Simulation summary

Formula  Symmetry  Case  Theory  Remark  Result
wurtzite AlN with Zr on 18.8% of the cation sites and compensating vacancies on 6.25% of the cation sites  -  stress-free, one quasi-random Al36Zr9N48 cell, uniform polarization reversal through the layered hexagonal structure  PBEsol  the same calculation in r2SCAN+rVV10 missed its lab check; real films switch at far lower fields  intrinsic E_c from the steepest slope of the path (forward) 13.1 MV/cm; E_c (intrinsic, max. path slope, backward) 12.4 MV/cm
(111) face of bare iridium  -  ordered monolayer of the phosphonic acid C12H27O3P (R-PO(OH)2 → RPO3H* + ½ H2, R = dodecyl), 4.49 molecules per nm², 2 per cell  r2SCAN+rVV10 on rev-vdW-DF2 geometries  not checked against measurements; a thicker slab probably binds a little more strongly  energy of reaction per attached molecule starting from the unfunctionalised substrate and the gas (negative if downhill) -2.46 eV
am-In₂O₃  -  O atom (bonded to 3 In; 2.89 Å from the defect) at interstitial H (charge -1; as H on metal; nearest metals In at 1.8 Å, In at 2.0 Å, In at 2.8 Å, In at 3.2 Å and In at 3.3 Å)  r2SCAN  such values missed their lab check; a learned potential made the glass; usually not the lowest form at this charge  C_Q(¹⁷O) 5.28 MHz; EFG asymmetry parameter η 0.56
C (interstitial) at the CSL interface between MoSi₂(110) (tetragonal) and TaN(0001) (WC prototype, Ta-terminated)  -  one solute atom per 0.71 nm², matched at 4:9 surface cells, rotated by 0.1°, TaN strained by 2.8% and 2.5%  PBEsol  the same calculation in r2SCAN missed its lab check; an idealized interface, with no sites tried inside the TaN; a lower, rearranged form isn't counted; the conductor would break within itself first  Rice-Wang ΔW_sep per solute, solute retained on the cleaved TaN surface (< 0 embrittling) -0.65 eV
α-AlF₃  -  Al-site Fe  DD-RSH-CAM  -  shortest Fe–F separation, defect charge +3 1.71 Å; displacement of Fe from the lattice site in charge state +3 0.00 Å; shortest Fe–F separation, defect charge 0 1.89 Å; displacement of Fe from the lattice site in charge state 0 0.00 Å; shortest Fe–F separation, defect charge -1 1.97 Å; displacement of Fe from the lattice site in charge state -1 0.00 Å
clean (110) surface of tungsten  -  surface W atom (bonded to 10 W, and to Si of the adsorbate; level with the adsorbate-free surface's top heavy atom) beside reacted Si(OEt)4 (split into C6H15O3Si (on W) and C2H5O (on W)), coverage 0.88 per nm²  r2SCAN ΔSCF on r2SCAN+rVV10 geometries  its lab check passed, but had no case like this; other products may be lower  binding energy of the W 4f7/2 photoemission line (zero at the Fermi level, calibrated using one measured line) 30.85 eV; ΔE_B(W 4f7/2) relative to the substrate line -0.54 eV; initial-state component of the W 4f7/2 binding energy shift with respect to the substrate line -0.45 eV; final-state term of ΔE_B(W 4f7/2) relative to the substrate peak -0.09 eV
3C-SiC  F4̄3m, no. 216  C-site Fe, charge +2, 2 unpaired electrons, Fe relaxed off the site, like an interstitial beside a vacancy, no free-carrier scattering  HSE06 (partly with r2SCAN force constants) + T-matrix and Boltzmann transport  the same calculation in r2SCAN missed its lab check on dopants that give free carriers; the defect's scattering is probably a little low; leaves out scattering by the defect's spin or reorientation; may not be converged in the phonon mesh; from a small supercell, whose images affect the defect strongly  phonon thermal conductivity at room temperature and a defect density of 1 × 10¹⁷ cm⁻³ 538 W/mK; phonon thermal conductivity at room temperature and a defect density of 1 × 10¹⁸ cm⁻³ 509 W/mK; κ_ph (T = 300 K, n_def = 1 × 10¹⁹ cm⁻³) 385 W/mK; k_ph (300 K, defect conc. 1e20 cm⁻³) 198 W/mK
H_i defect in amorphous In-Ga-Zn oxide, cation ratio In:Ga:Zn = 1:3:2  -  168-atom sample no. 1  DD-PBE0  a learned potential made the glass; the activation energy is too high, to judge by measurements  long-range E_m from the lowest-energy site in the +1 charge state 1.43 eV